v2-sregTM run on TaNa₃O₄ in C2/m, No. 12 (remark: doubtful) finished: mean electron mass = 1.03 electron masses
r2SCAN+rVV10 run on Cd₂Mg₂CsP₃ in R-3m, No. 166 finished: mean electron mass = 0.33 electron masses
TASK run on RhCs₃F₆ in R-3, No. 148 (remark: doubtful) finished: mean electron mass = 2.85 electron masses
HSEsol+SOC run on Zn4STe3 in I-42m finished: mean electron mass = 0.14 electron masses
r2SCAN meta-GGA run on Be₂MgSe₂S in Cc, No. 9 finished: mean electron mass = 0.38 electron masses
DFT-LDA run on AuYSe₂ in R-3m, No. 166 finished: mean electron mass = 0.27 electron masses
DFT-LDA run on Ta₂BaSe₆ in P-31m, No. 162 (remark: doubtful) finished: mean electron mass = 0.27 electron masses
WC run on HfGeSi₂O₈ in Immm, No. 71 finished: mean electron mass = 0.35 electron masses
GGA-PBEsol run on TlHgAs₃O₆ in R3, No. 146 finished: mean electron mass = 0.90 electron masses
AM05 run on Ba2AlO3Cl in P4/nmm finished: mean electron mass = 0.58 electron masses
MS2 run on RhScLiAs in F-43m, No. 216 finished: mean electron mass = 0.80 electron masses
HSE06 hybrid DFT run on SrN₃I in P2₁/m, No. 11 (remark: doubtful) finished: mean electron mass = 0.94 electron masses
r2SCAN meta-GGA run on HfZnCu₂Se₄ in I-42m, No. 121 (remark: doubtful) finished: mean electron mass = 0.58 electron masses
r2SCAN meta-GGA run on Cs2CaCdP2 in P-4m2 finished: mean electron mass = 0.22 electron masses
SCAN+rVV10 run on Pb₂SrTe₃ in P-3m1, No. 164 finished: mean electron mass = 0.19 electron masses
DFT-LDA run on Be₂FrBO₃F₂ in R32, No. 155 finished: mean electron mass = 0.44 electron masses
r2SCAN meta-GGA run on BeZnTe2 in Cm (remark: doubtful) finished: mean electron mass = 0.41 electron masses
r2SCAN meta-GGA run on InGaAlN3 in Cmc21 finished: mean electron mass = 0.19 electron masses
MS2 run on Zn₄BeSe₅ in I-4, No. 82 finished: mean electron mass = 0.15 electron masses
r2SCAN meta-GGA run on ordered Cs₀.₂₅Rb₁.₇₅Te in Pm, No. 6 finished: mean electron mass = 0.28 electron masses
HISS+SOC run on SnCdSSe in P-6m2, No. 187 finished: mean electron mass = 0.12 electron masses
PBEsol+D3(BJ) run on CsNa2BiBr6 in R3 finished: mean electron mass = 1.05 electron masses
vdW-DF2 run on ordered Al₁.₅Ga₂.₅CO₄ in P1, No. 1 finished: mean electron mass = 0.31 electron masses
r2SCAN meta-GGA run on ordered CdSe₀.₈Te₀.₂ in R3m, No. 160 finished: mean electron mass = 0.09 electron masses
r2SCAN meta-GGA run on ordered Al₀.₅In₀.₅VO₄ in C2/m, No. 12 (remark: doubtful) finished: mean electron mass = 4.85 electron masses
LDA (VWN) run on LiICl₂ in R-3m, No. 166 finished: mean electron mass = 1.83 electron masses
GGA-PBEsol run on Zr₂N₂O in I4/mmm, No. 139 (remark: doubtful) finished: mean electron mass = 0.32 electron masses
mBJ+SOC run on BePbN2 in I-42d finished: mean electron mass = 0.21 electron masses
TASK run on ZnHgMg₄Te₆ in P3m1, No. 156 finished: mean electron mass = 0.18 electron masses
r2SCAN meta-GGA run on Y4Se5S in P-1 finished: mean electron mass = 0.48 electron masses
mTASK run on Ca2CdO3 in Immm finished: mean electron mass = 0.41 electron masses
r2SCAN meta-GGA run on YScN₂ in P4mm, No. 99 (remark: doubtful) finished: mean electron mass = 0.23 electron masses